Computed values

Formula & Space group & Theory & Result & experiment \\
\hline
Rh4Zn2SnSi & P4/mmm, No. 123 & r2SCAN & DOS at EF 0.27 per eV per atom & - \\
Hf5Ru4Ag & P4/mmm & r2SCAN & unscreened Drude plasma frequency ħω_p 3.71 eV; minimum principal-axis bare plasma energy ħω_p,min 2.54 eV; ħω of the lowest plasmon 12.75 eV; absorptance averaged over the solar spectrum in the opaque limit 46 %; VLT (10 nm film) 25 %; spectral width of the indefinite-permittivity range 0.00 eV & - \\
Co2Rh4GaAl & P4/mmm, No. 123 & HSE06 & computed band gap Eg 0.00 eV & - \\
vacancy-ordered double perovskite cesium hexachloroplatinate & - & r²SCAN+rVV10 & elastic constant C11 24.9 GPa; elastic constant C12 11.7 GPa; elastic constant C44 11.2 GPa & - \\
Rb2PuTa3O12 & R-3m, No. 166 & r2SCAN & shortest Ta–O distance 1.95 angstrom; shortest Pu–O distance 1.99 angstrom; shortest Rb–O distance 3.14 angstrom & - \\
Hf2MoPd & P4/mmm, No. 123 & r2SCAN & modulus of rigidity (G) 60.9 GPa; Young's modulus (Y) 163 GPa; Poisson's ratio (μ) 0.33; ρ 12.9 g/cm³; bulk modulus of elasticity 164 GPa; A^U 0.11 & - \\
BaCu5ZnP2 & P4/mmm, No. 123 & r2SCAN & ρλ along the worst axis 33.9 ×10⁻¹⁶ Ω m² & - \\
ordered TiI1.5Br1.5 & Pm, No. 6 & r²SCAN+U+rVV10 & electric field gradient Vzz at Ti -8.42 ×10²¹ V/m²; electric field gradient asymmetry η at the titanium nucleus 0.29; modulus of the titanium nuclear quadrupole coupling e²Qq/h 50.3 MHz; max. NQR freq. (Ti) 10.7 MHz & - \\
ScHf2Ni3 & P4/mmm, No. 123 & r2SCAN & abs. cross section per particle volume (small sphere in water, 400–700 nm) 17 μm²/μm³; abs. cross section per particle volume (small sphere in water, 700–1350 nm) 9.4 μm²/μm³ & - \\
Na3Sc2PuS6 & C2/m, No. 12 & r2SCAN & mean Bader basin volume V_Bader of Na 9.2 Å3; mean Bader basin volume V_Bader of Sc 10.3 Å3; mean Bader basin volume V_Bader of Pu 19.9 Å3; mean Bader basin volume V_Bader of S 31.4 Å3 & - \\
C22H26CdN8O6 & P-1 & r²SCAN+rVV10 & elastic constant C45 -1.6 GPa; elastic constant C46 -2.7 GPa; elastic constant C56 -1.2 GPa & - \\
SrNi2S3 & P41212, No. 92 & r²SCAN shifted to the HSE06 gap & computed optical absorption onset relative to Eg 0.36 eV; absorption threshold for vertical transitions at α = 10 μm⁻¹ 2.82 eV; α_dir(589 nm) 0.00 per μm; theoretical maximum power conversion efficiency of a 0.5 μm thick solar cell from direct absorption 10.2 % & - \\
Ca2SiO3Cl2 & I4/m, No. 87 & r2SCAN & electric field gradient Vzz at Ca 3.82 ×10²¹ V/m²; electric field gradient asymmetry η at the calcium nucleus 0.57; modulus of the calcium nuclear quadrupole coupling e²Qq/h 3.77 MHz; max. NQR freq. (Ca) 0.780 MHz; electric field gradient Vzz at Si -5.06 ×10²¹ V/m²; electric field gradient asymmetry η at the silicon nucleus 0.30 & - \\
HfCuAl & P-62m & r2SCAN & average interband dielectric loss factor ε″ over the 800–2500 nm band 41 & - \\
SrMgRhCu & R3m, No. 160 & r2SCAN & imaginary part of the interband dielectric function at 3 eV 8.3; imaginary part of the interband dielectric function at 5 eV 3.2 & - \\
Na2TlReCl8 & P2/m, No. 10 & r²SCAN+rVV10 & electron effective mass mn* (density of states) 1.8 m₀; Nc at 300 K 6.1e+19 per cm³; energy of the next same-spin conduction band above the lowest conduction band 0.53 eV; hole eff. mass 0.29 m₀; hole DOS mass mdh 1.1 m₀; NV (300 K) 3.1e+19 per cm³ & - \\
Ca3LaMn4O12 & Pm, No. 6 & r²SCAN+U & bulk modulus B0 183 GPa & - \\
LiLa2WO6 & P21/c, No. 14 & r²SCAN+U & shortest W–O distance 1.97 angstrom; shortest Li–O distance 2.12 angstrom; shortest La–O distance 2.39 angstrom & - \\
C12H14N4O5 & P-1, No. 2 & HSE06 & computed direct gap Eg^dir 2.83 eV; computed band gap including spin-orbit coupling 2.82 eV & - \\
RuIr5 & P4/mmm, No. 123 & r2SCAN & average partial charge on ruthenium by Bader partitioning 0.29 e; average partial charge on iridium by Bader partitioning -0.06 e & - \\
MoPd9Au2 & P4/mmm, No. 123 & r2SCAN & average partial charge on molybdenum by Bader partitioning 1.11 e; average partial charge on palladium by Bader partitioning -0.08 e; average partial charge on gold by Bader partitioning -0.19 e & - \\
Mg2Pt3Si2 & R3m, No. 160 & r2SCAN & reflectivity (450 nm) 37 %; reflectivity (550 nm) 53 %; reflectivity (633 nm) 59 %; reflectivity (650 nm) 60 % & - \\
Ag(O2)F & C2221, No. 20 & r2SCAN & volume per atom 14.4 Å3/atom & - \\
K4PaNb3O12 & Im-3m, No. 229 & r2SCAN & number of electrons in occupied 3p states per K atom 6.0; VBM-referenced center of mass of the occupied K 3p partial DOS -11.42 eV; number of electrons in occupied 6d states per Pa atom 1.6; VBM-referenced center of mass of the occupied Pa 6d partial DOS -3.39 eV; number of electrons in occupied 5f states per Pa atom 1.5; VBM-referenced center of mass of the occupied Pa 5f partial DOS -2.11 eV & - \\
Cs2AuBr5 & I4mm, No. 107 & HSE06 & computed band gap Eg 1.52 eV & - \\
C24H24N10O2Pd & P-1, No. 2 & r²SCAN+SOC & hole-band spin splitting 0.00 meV; VB spin-splitting coefficient α 0.00 eV Å; conduction-band spin splitting 0.00 meV; CB spin-splitting coefficient α 0.00 eV Å & - \\
Ni2CuZn4 & I4/mmm, No. 139 & r2SCAN & mean Bader basin volume V_Bader of Ni 13.0 Å3; mean Bader basin volume V_Bader of Cu 12.8 Å3; mean Bader basin volume V_Bader of Zn 13.3 Å3 & - \\
zircon-type uranium(IV) silicate & - & r²SCAN+U shifted to the HSE06 gap & n(0) 1.89; optical dielectric constant 3.57; refractive index n (λ = 589 nm) 1.92; optical birefringence (λ → ∞) 0.038; optical birefringence at 589 nm 0.037; Vd 36 & refractive index 1.83 (coffinite, at 589 nm, average index, synthetic) \\
La5Y2In & Fmm2 & r2SCAN & average partial charge on lanthanum by Bader partitioning 0.17 e; average partial charge on yttrium by Bader partitioning 0.49 e; average partial charge on indium by Bader partitioning -1.81 e & - \\
C10H15NO & P21, No. 4 & r²SCAN+rVV10 shifted to the HSE06 gap & index of refraction at 9° to the a-axis for a wavelength of 589 nm 1.62; real part of the refractive index for E ∥ b at 589 nm 1.62; index of refraction at 589 nm almost perpendicular to the ab-plane 1.75 & - \\
Tl3BiS3 & P21/m, No. 11 & r2SCAN & Eg (r2SCAN, no SOC) 0.97 eV & - \\
V4CrRu & Cmmm, No. 65 & r2SCAN & unscreened Drude plasma frequency ħω_p 5.40 eV; minimum principal-axis bare plasma energy ħω_p,min 4.84 eV; ħω of the lowest plasmon 10.65 eV; absorptance averaged over the solar spectrum in the opaque limit 36 %; VLT (10 nm film) 11 %; spectral width of the indefinite-permittivity range 0.00 eV & - \\